Simulation summary

* the reaction Si3H8* → SiH3SiH2* + SiH3* on Si-terminated tetragonal MoSi2(112) precovered with 6.5 Br per nm², 1.24 nm² cell: RPBE//rev-vdW-DF2 (remark: the surface itself rearranges; the layer rearranges into a higher form than its reference, and a lower one may exist; the layer has a lower arrangement that the search missed; the barrier may be too high, as the path starts above the reactants' lowest state) E<sub>a</sub>,rev (from separately adsorbed products) 1.62 eV
* H<sub>2</sub>O* dissociation to OH* + H* on O/Ir(211) with 9.1 O atoms/nm², slab area 1.09 × 10⁻¹⁴ cm² per cell: rev-vdW-DF2 (remark: this method missed its lab check on clean surfaces' barriers; the layer rearranges into a lower form than its reference; the layer rearranges into a higher form than its reference, and a lower one may exist; the layer has a lower arrangement that the search missed; the search may have missed a lower arrangement of the layer) E<sub>a</sub>,rev (from separately adsorbed products) 0.60 eV
* the reaction SiH3Cl* → SiH3* + Cl* on Si-terminated PtSi(011) (axes b < a < c) precovered with 5.1 F per nm², 1.58 nm² cell: rev-vdW-DF2 (remark: this method missed its lab check on clean surfaces' barriers; the surface itself rearranges; the layer rearranges into a higher form than its reference, and a lower one may exist) E<sub>a</sub>,rev (from separately adsorbed products) 1.24 eV
* Cl loss from adsorbed SiH<sub>2</sub>Cl<sub>2</sub> to give SiH<sub>2</sub>Cl* and Cl* on the Ni/Si termination of NiSi(111) after preadsorption of 8.6 CO/nm², slab area 1.16 × 10⁻¹⁴ cm² per cell: optB88-vdW//rev-vdW-DF2 (remark: the same calculation in rev-vdW-DF2 missed its lab check on clean surfaces' barriers; the surface itself rearranges; the layer rearranges into a higher form than its reference, and a lower one may exist; the barrier may be too high, as the path starts above the reactants' lowest state) E<sub>a</sub>,rev (from separately adsorbed products) 3.45 eV
* dissociation of adsorbed Si<sub>3</sub>H<sub>8</sub> into SiH<sub>3</sub>SiH<sub>2</sub>SiH<sub>2</sub>* and H* on the Co/Si-terminated (100) surface of CoSi at an EtCp precoverage of 1.9 nm⁻², slab area 1.56 × 10⁻¹⁴ cm² per cell: rev-vdW-DF2 (remark: this method missed its lab check on clean surfaces' barriers; the barrier may be too low, as DFT didn't follow the whole path) E<sub>a</sub>,rev (from separately adsorbed products) 1.06 eV, transition-state energy relative to the gas-phase reactant -2.43 eV
* MoO<sub>2</sub>I<sub>2</sub>* dissociation to MoO<sub>2</sub>I* + I* on C/Mo(110) with 8.9 C atoms/nm², slab area 1.12 × 10⁻¹⁴ cm² per cell: rev-vdW-DF2 (remark: this method missed its lab check on clean surfaces' barriers; the surface itself rearranges; the layer rearranges into a higher form than its reference, and a lower one may exist; the layer has a lower arrangement that the search missed; may include a further rebuilding of the surface) E<sub>a</sub>,rev (from separately adsorbed products) 0.55 eV
* surface step Si<sub>3</sub>H<sub>8</sub>* → SiH<sub>3</sub>SiHSiH<sub>3</sub>* + H* on the Ni termination of δ-Ni<sub>2</sub>Si(100) (cell axes b < a < c) covered beforehand with 5.7 CO per nm², slab area 1.05 × 10⁻¹⁴ cm² per cell: rev-vdW-DF2 (remark: this method missed its lab check on clean surfaces' barriers; the layer rearranges into a higher form than its reference, and a lower one may exist; an adsorbate has partly split) E<sub>a</sub>,rev (from separately adsorbed products) 0.93 eV
* reaction Ru(Me-amd)(CO)* → Ru(CO)* + Me-amd* on Ru(10-15) precovered with 11.8 O per nm², 1.35 nm² cell, Me-amd: N,N'-dimethylacetamidinate: optB88-vdW//rev-vdW-DF2 (remark: the same calculation in rev-vdW-DF2 missed its lab check on clean surfaces' barriers; the layer rearranges into a higher form than its reference, and a lower one may exist; the saddle has no imaginary mode on a rigid slab; the search may have missed a lower arrangement of the layer; DFT didn't follow the whole path) E<sub>a</sub>,rev (from separately adsorbed products) 2.66 eV